Computed values

Compound, Space group, Method, Lattice constant a [Å], Lattice constant b [Å], Lattice constant c [Å], Density [g/cm³], Mean distance to the nearest neighbour [Å], Β of the conventional cell [°]
In4TeSe2S, Pm, r2SCAN+D3(BJ), 7.003, 4.063, 8.949, 5.252, 2.627, 105.3